| compound | case | method | remark | Ir 4f7/2 BE (vs. E_F, one-point calibration to experiment) [eV] | ΔBE(Ir 4f7/2) vs. the substrate peak [eV] | initial-state term of ΔE_B(Ir 4f7/2) relative to the substrate line [eV] | core-hole screening contribution to the Ir 4f7/2 BE shift relative to the substrate signal [eV] |
|---|---|---|---|---|---|---|---|
| bare Ir(111) | surface Ir atom (bonded to H and 9 Ir; level with the adsorbate-free surface's top heavy atom; one of 3 alike) beside the adsorbed product of the step Ru(EtCp)2 → C14H17Ru* + H* (Ru(EtCp)2 dissociates at a C-H bond of an ethyl's CH3), coverage 0.98 per nm² | r²SCAN ΔSCF on r²SCAN+rVV10 geometries | its lab check passed, but had no case like this; the product may have lower forms | 60.30 | -0.50 | -0.51 | 0.01 |